Formula & Space group & Case & Method & Remark & Result \\
\hline
a-InGaO (In:Ga = 1:5) & - & In atom (bonded to 5 O; to 6 O without the defect; 3.08 Å from the defect) at interstitial H (charge +1; as a hydroxyl; nearest metals Ga at 2.3 Å, Ga at 2.4 Å, Ga at 2.5 Å, In at 3.1 Å and In at 3.2 Å) & DFT-r2SCAN & not checked against measurements; a learned potential made the glass; without the cell's charged background, about 0.2 eV higher per unit of positive charge; with the core hole its sign may differ & initial-state ΔBE(In 1s) vs. the In mean in the defect-free film 0.24 eV; defect-induced initial-state shift in the In 1s binding energy of the same atom 0.18 eV \\
beta-Si$_{3}$N$_{4}$ & P6$_{3}$/m & P atom occupying a Si lattice site next to a P atom occupying a Si lattice site, charge +1, spin 1/2, about C1 symmetry, nucleus: P with 4 N at 1.68 to 2.08 Å, part of the defect and with the most spin & DFT-HSE06 & this charge is never the stable one; the isotropic part lacks core polarization & eigenvalue of A(³¹P) closest to zero 3027 MHz; median-magnitude eigenvalue of A(³¹P) 3053 MHz; ³¹P principal hyperfine coupling constant (largest in magnitude) 3491 MHz \\
Ti adatom defect on a suspended 1T-HfS$_{2}$ monolayer & - & - & r²SCAN+rVV10 & such values missed their lab check & (2+/+) double donor level above the valence band 0.48 eV; (2+/+) double donor level below the conduction band 1.14 eV; ε(+2/+1) vs. vacuum -6.23 eV; (+/0) donor level above the valence band 1.28 eV; (+/0) donor level below the conduction band 0.34 eV; ε(+1/0) vs. vacuum -5.43 eV \\
non-crystalline In$_{2}$O$_{3}$ & - & O atom (bonded to 4 In; 2.67 Å from the defect) at an O vacancy (charge 0; the missing O was bonded to 4 In; nearest metals In at 1.6 Å, In at 2.1 Å, In at 2.1 Å and In at 2.7 Å) & DFT-r2SCAN & not checked against measurements; a learned potential made the glass; it may ionize in a larger cell; with the core hole its sign may differ & initial-state ΔBE(O 1s) vs. the O mean in the defect-free film -0.01 eV; defect-induced initial-state shift in the O 1s binding energy of the same atom 0.09 eV \\
amorphous SiO$_{2}$ surface with an OH density of 4.1 nm⁻² & - & reaction [C11H19O2]* + Ru(tmm)(CO)3 → [C11H19O2]Ru(tmm)(CO)2* + CO (Ru(tmm)(CO)3 = tricarbonyl(trimethylenemethane)ruthenium) at a full inhibitor layer of 2,2,6,6-tetramethyl-3,5-heptanedione (enol) (bound by Hthd + OH* → C11H19O2* + H2O; 1.4 per nm²), 1.45 nm² periodic slab model & rev-vdW-DF2//r²SCAN+rVV10 & not checked against measurements; one patch of a glass that a learned potential made; the reference layer relaxed to a lower form; the slab has a lower form & reaction energy to the adsorbed products, relative to the separated reactants 1.48 eV; net reaction energy with reactants and products at infinite separation 1.49 eV \\
O vacancy near the amorphous SiO$_{2}$/amorphous InGaZnO$_{4}$ interface (model 2) & - & 0.5 Å into the amorphous InGaZnO4 from interface 2, total charge 0, reaction: among the atoms of the O vacancy + H2, a step that breaks In-Si, Zn-O and H-H and forms In-O, In-O, In-O, In-H, Zn-O, Zn-O and Si-H & r²SCAN + harmonic transition-state theory & one path at one site in one model; a more direct path may be much lower; only H's modes are counted; no tunnelling; not checked against measurements & H/D KIE for the forward step at 125 °C 2.6; H/D KIE for the forward step at 400 °C 2.3; ratio of reverse rate constants for H and D, k$_{r}$(H)/k$_{r}$(D), at 125 °C 2.0; ratio of reverse rate constants for H and D, k$_{r}$(H)/k$_{r}$(D), at 400 °C 1.7 \\
gas-phase reaction SiCl4 + H2S → SiCl3(SH) + HCl & - & - & ωB97M(2)//PBE0-D3(BJ) & not checked against measurements; the barrier from the reactants' complex may be much higher & Δ‡H (one step, 298 K, from separated reactants) 168.3 kJ/mol \\
[Ni(C$_{3}$H$_{2}$O$_{4}$)(H$_{2}$O)$_{4}$] in aqueous solution & - & octahedral, triplet, ligand bound by 2 carboxyl O; ligand, in any protonation state: malonate & B3LYP-D4/C-PCM with no outer waters & - & d(O–H) of the most positively charged hydrogen 0.971 Å; ZPE 401.1 kJ/mol; Ni coordination number 6 \\